## FeSe, sheet
GGA-PBEsol results
remark: doubtful
density of states within about 0.2 eV of the Fermi level: 0.700 states/eV per atom

## CrFeB8 [P2/m, monoclinic]
GGA-PBE results
density of states within about 0.2 eV of the Fermi level: 0.179 states/eV per atom

## WNbGe2Si2 [P4mm, tetragonal]
GGA-PBEsol results
density of states within about 0.2 eV of the Fermi level: 0.274 states/eV per atom

## BaSc2ZrS4 [C2/m, monoclinic]
TPSS results
density of states within about 0.2 eV of the Fermi level: 0.395 states/eV per atom

## FeCoPd [Imm2, orthorhombic]
LDA (VWN) results
density of states within about 0.2 eV of the Fermi level: 1.146 states/eV per atom
mean Fermi velocity: 2.428 10⁵ m/s
spin polarisation near the Fermi level: -70.53 %
largest spin moment on one atom: 2.704 μB

## Cu2MgSiS4 [P-3m1, trigonal]
r²SCAN results
density of states within about 0.2 eV of the Fermi level: 0.400 states/eV per atom

## CaGe2 [I4/mmm]
LDA results
density of states within about 0.2 eV of the Fermi level: 0.423 states/eV per atom
mean Fermi velocity: 8.684 10⁵ m/s
shear modulus (Hill average): 20.00 GPa
Young's modulus (Hill average): 53.84 GPa
energy relative to the R-3m structure: 185.0 meV/atom
Poisson's ratio (Hill average): 0.346

## B2 CoAl [Pm-3m], at 10 GPa
AM05 results
density of states within about 0.2 eV of the Fermi level: 0.404 states/eV per atom
mean Fermi velocity: 3.308 10⁵ m/s

## V2O5 [I4/mmm, tetragonal]
LDA results
density of states within about 0.2 eV of the Fermi level: 0.303 states/eV per atom

## Sr2TiNbO6 [P4/mmm, tetragonal], ε_biax = -1.5% in the (001) plane
GGA-PBEsol results
density of states within about 0.2 eV of the Fermi level: 0.202 states/eV per atom
energy relative to the unstrained cell: 7.401 meV/atom
mean in-plane stress, positive in tension: -6.693 GPa

## In2BiF [P4/nmm, tetragonal]
PBE+D3 results
density of states within about 0.2 eV of the Fermi level: 0.254 states/eV per atom

## MoP [P-6m2], +3.6% biaxial strain in the (0001) plane
r²SCAN results
density of states within about 0.2 eV of the Fermi level: 0.489 states/eV per atom
mean Fermi velocity: 5.222 10⁵ m/s
energy relative to the unstrained cell: 43.11 meV/atom
mean in-plane stress, positive in tension: 12.67 GPa

## Zr3S4 [Cmmm], +3% biaxial strain in the (100) plane
GFN1-xTB (tight binding) results
density of states within about 0.2 eV of the Fermi level: 3.652 states/eV per atom
mean in-plane stress, positive in tension: 2.295 GPa

## AgNiAl [R3m, rhombohedral]
r²SCAN results
density of states within about 0.2 eV of the Fermi level: 0.470 states/eV per atom
mean Fermi velocity: 5.394 10⁵ m/s

## ordered Hf0.8Ti0.2B [Immm, orthorhombic]
LAK results
density of states within about 0.2 eV of the Fermi level: 0.529 states/eV per atom

## MgCd2CoO4 [P3m1, trigonal]
r²SCAN results
remark: not the ground state
density of states within about 0.2 eV of the Fermi level: 0.147 states/eV per atom
spin polarisation near the Fermi level: -91.06 %
largest spin moment on one atom: 2.438 μB

## cubic SrRuO3 [Pm-3m, cubic]
r²SCAN results
density of states within about 0.2 eV of the Fermi level: 0.225 states/eV per atom
spin polarisation near the Fermi level: -62.93 %
largest spin moment on one atom: 1.489 μB
expt.: SrRuO3 (perovskite, Pnma): ordered moment 1.4 μB (for Ru, neutron diffraction)

## IrO2 [P42/mnm], -1% biaxial strain in the (110) plane
GGA-PBEsol results
density of states within about 0.2 eV of the Fermi level: 0.473 states/eV per atom
energy relative to the unstrained cell: 5.368 meV/atom
mean in-plane stress, positive in tension: -7.829 GPa

## PtPdNi2 [I4/mmm, tetragonal]
LDA results
density of states within about 0.2 eV of the Fermi level: 1.654 states/eV per atom
mean Fermi velocity: 2.501 10⁵ m/s
spin polarisation near the Fermi level: -59.54 %
largest spin moment on one atom: 0.749 μB

## HgBi2 [P6/mmm, hexagonal]
LDA results
density of states within about 0.2 eV of the Fermi level: 0.472 states/eV per atom
mean Fermi velocity: 10.29 10⁵ m/s
shear modulus (Hill average): 14.09 GPa
Young's modulus (Hill average): 38.99 GPa
elastic constant C11: 77.72 GPa
elastic constant C12: 58.37 GPa

## LiAg [Pm-3m, cubic], in the LiIn lattice
GGA-PBEsol results
density of states within about 0.2 eV of the Fermi level: 0.300 states/eV per atom

## BaTl2 [P63/mmc, hexagonal]
PBE+D3(BJ) results
remark: doubtful
density of states within about 0.2 eV of the Fermi level: 0.199 states/eV per atom

## Ti [Im-3m, cubic], at a pressure of 5 GPa
WC results
density of states within about 0.2 eV of the Fermi level: 2.161 states/eV per atom
mean Fermi velocity: 3.110 10⁵ m/s

## K2TiWO6 [P4/mmm, tetragonal]
GGA-PBE results
density of states within about 0.2 eV of the Fermi level: 0.084 states/eV per atom

## NbWO4 [Cmmm, orthorhombic], +1.6% biaxial strain parallel to (001), zero out-of-plane strain
GGA-PBE results
remark: doubtful: the average over energy may be far from the value at the Fermi level itself, and can even change the other way
density of states within about 0.2 eV of the Fermi level: 0.518 states/eV per atom

## ordered CoGe0.5Si0.5 [P4/mmm, tetragonal], at a pressure of 8 GPa
GGA-PBE results
density of states within about 0.2 eV of the Fermi level: 0.514 states/eV per atom
spin polarisation near the Fermi level: -10.51 %
largest spin moment on one atom: 0.480 μB

## ordered Sn0.25Ge0.75 [P63mc, hexagonal]
SCAN results
density of states within about 0.2 eV of the Fermi level: 0.042 states/eV per atom

## Zr2VRu3Si3 [Amm2, orthorhombic], ε_biax = +1% in the (001) plane
GGA-PBE results
density of states within about 0.2 eV of the Fermi level: 0.623 states/eV per atom
spin polarisation near the Fermi level: 20.47 %
largest spin moment on one atom: 0.966 μB

## AgCu2 [P-3m1]
GGA-PBEsol results
density of states within about 0.2 eV of the Fermi level: 0.287 states/eV per atom
mean Fermi velocity: 11.29 10⁵ m/s

## Pb3GeSSe7, freestanding sheet, in the Sn3GeSSe7 lattice
GGA-PBEsol results
density of states within about 0.2 eV of the Fermi level: 0.351 states/eV per atom

## Pt2GaBi [Pmmn], -1% biaxial strain in the (001) plane
rev-vdW-DF2 results
density of states within about 0.2 eV of the Fermi level: 0.420 states/eV per atom
energy relative to the unstrained cell: 1.838 meV/atom
mean in-plane stress, positive in tension: -1.241 GPa

## LuAl3 [Pm-3m, cubic], in the ScAl3 lattice
r²SCAN results
density of states within about 0.2 eV of the Fermi level: 0.272 states/eV per atom
mean Fermi velocity: 8.786 10⁵ m/s